First-principles data

RuSn2 (I4/mcm, No. 140), osmium at the ruthenium position, Os doping level: 25% / MS-PBEl / average DOS within approximately ±0.4 eV of the Fermi level 0.640 states/eV per atom
Ru (R-3m), (11-20) surface, 4.0 Å film / AM05 (remark: doubtful: it includes the strain energy of another functional's geometry) / surface energy σ 3.61 J/m²
InGa3TeSe3 (Cm, No. 8) / rVV10 (remark: without LO-TO splitting) / highest phonon wavenumber at q = 0 (without LO–TO splitting) 263 cm-1
RbBrF2 (R-3m, No. 166) / PET-MAD-S 1.6 (machine-learned potential) (remark: without LO-TO splitting) / highest phonon wavenumber at q = 0 (without LO–TO splitting) 479 cm-1
CrPd9Ag2 (P4/mmm, No. 123), cadmium at the palladium position (site 1 of 4), site fraction 1/18 / DFT-r2SCAN (remark: not the ground state) / average DOS within approximately ±0.4 eV of the Fermi level 0.919 states/eV per atom / spin polarization around the Fermi energy 26.48 % / maximum local spin moment 3.452 Bohr magnetons
Mg2V2O7 (C2/m, No. 12), neutral oxygen vacancy defect (4-fold site), supercell of 33 atoms / LAK / net spin magnetic moment per cell 2 Bohr magnetons / maximum local spin moment 0.888 Bohr magnetons
ordered PdSe1.25S0.75 (R3, No. 146) / DFT-r2SCAN / D_calc 6.617 g/cm3 / mean nearest-neighbour distance 2.352 angstrom / unit cell dimension a 8.659 angstrom / c lattice constant 10.63 angstrom / average distance from Se to its 4 nearest neighbors 2.522 angstrom / average distance from S to its 4 nearest neighbors 2.466 angstrom
Zr2Ti2N3 (C2/m), (110) surface, 9.0 Å film / DFT-r2SCAN / surface energy σ 2.56 J/m²
β-V2O5, selenium at the vanadium position (4-fold site), site fraction 1/8 / r²SCAN+D3(BJ) / net spin magnetic moment per cell 1 Bohr magnetons / maximum local spin moment 0.122 Bohr magnetons
YRuZn2 (I4/mmm, No. 139), neutral ruthenium vacancy defect, supercell of 32 atoms / r²SCAN+rVV10 / average DOS within approximately ±0.4 eV of the Fermi level 0.387 states/eV per atom
Sc2NiCu6(100) slab (C2/m, No. 12), film 10.9 angstroms in thickness / r²SCAN+rVV10 / surface energy σ 2.16 J/m²
Ta2Si(100) slab (I4/mcm, No. 140), film 9.2 angstroms in thickness / DFT-r2SCAN / mean nearest-neighbour distance 2.589 angstrom / slab thickness d between the centres of the outermost atoms 7.523 angstrom / minimum nearest-neighbour distance 2.522 angstrom
Ti3NbMoAl3 (P4mm, No. 99), germanium at the aluminum position (next to 4 Al, 4 Nb and 4 Ti), site fraction 1/12 / optB88-vdW (remark: doubtful: it includes the strain energy of another functional's geometry) / ΔE_sub -0.50 eV
Mg2Y3Sc (P4/mmm, No. 123) / DFT-PBEsol (remark: without LO-TO splitting) / highest phonon wavenumber at q = 0 (without LO–TO splitting) 226 cm-1
Ba3La3YO9 (R3, No. 146) / DFT-r2SCAN / directionally averaged hole effective mass (harmonic mean) 1.555 m₀ / formation energy referenced to the R3 phases of Ba3Y4O9 and Ba3La4O9 17.60 meV per atom
YIrGe(010) slab (Pnma, No. 62), film 6.4 angstroms in thickness / DFT-r2SCAN / mean nearest-neighbour distance 2.615 angstrom / slab thickness d between the centres of the outermost atoms 4.447 angstrom / minimum nearest-neighbour distance 2.489 angstrom